With r2SCAN on HSE06 geometries, we obtain for a defect pair of As substituting for Si and vanadium substituting for Si in 4H-SiC (space group P6₃mc) (4H polytype, charge +1, spin 1/2, on the hexagonal site of Si and the quasi-cubic site of Si, about Cs symmetry, nucleus: V with 4 C at 1.94 to 2.02 Å, part of the defect and with the most spin) (remark: transition-metal guests' couplings missed their lab check; the orbital term is left out, and may be large) an A_iso(⁵¹V) of -14.7 MHz and an axial anisotropy (A∥ − A_iso)/2 of the ⁵¹V hyperfine tensor of 74.2 MHz.